Calculated properties

[transition-state theory on r2SCAN+rVV10] borophosphosilicate glass (BPSG) with 3 B and 2 P atoms per 14 Si atoms (Si₂₈B₆P₄O₇₅ cell), reaction P-O + H2 → P-H + H-O of one molecule with one P-O bond, for one 1.58 Å P–O bond chosen for a low-energy transition state, attacked P bonded to 4 O, leaving O bonded to 1 P and 1 Si with a bond angle of 122° (remark: not checked against measurements; the glass is a bond-switching model; may be several orders of magnitude too high; the highest of 3 saddles; the H passes by way of another atom; a higher saddle may lie on the way; no tunnelling or back reaction): base-10 logarithm of the unimolecular rate constant in s⁻¹ for reaction of the pre-reactive complex at 25 °C = -7.5, log10 of the reaction rate per bond in s⁻¹ at 25 °C, in equilibrium with the gas at 1 bar = -11.9
[r2SCAN+rVV10] wurtzite AlN co-doped with Mg (8.33% of cation sites) and Hf (8.33% of cation sites), film orientation (0001), +1% biaxial strain, Al₄₀Mg₄Hf₄N₄₈ simulation cell, one quasi-random structure: mean Born effective charge of N, ⊥ c = -2.58 e, mean Z*∥(N), parallel to c = -2.80 e
[transition-state theory on r2SCAN+rVV10] amorphous TiO₂ surface bearing 4.1 OH groups per nm², reaction OH* + aniline → NHPh* + H2O, supercell area 1.46 nm², p_gas = 10 Pa (remark: not checked against measurements; one patch of a glass that a learned potential made): Ea for desorption of the gaseous product (Arrhenius, 250 °C) = 0.73 eV, log10 of the pre-exponential of the product desorption step in s⁻¹ at 250 °C = 15.6, base-10 logarithm of the product desorption rate constant in s⁻¹ at 250 °C = 8.5
[ωB97M-V//ωB97X-D3(BJ)] gas-phase dissociative electron attachment e⁻ + AlH2(nPr) → AlH(nPr)⁻ + H (remark: not checked against measurements): thermodynamic threshold (T = 0 K) = 2.60 eV